Simulation summary

Task: estimate the r2SCAN+rVV10 result for monoclinic potassium iron selenide (K$_{3}$FeSe$_{3}$) [P2$_{1}$/c].
Answer: bulk modulus 20 GPa

Q: What does DFT-r2SCAN give for monoclinic MnSbSe [P2$_{1}$/c]?
A: The magnetisation is 0.65 T and the spin polarisation at Fermi level is 97 %.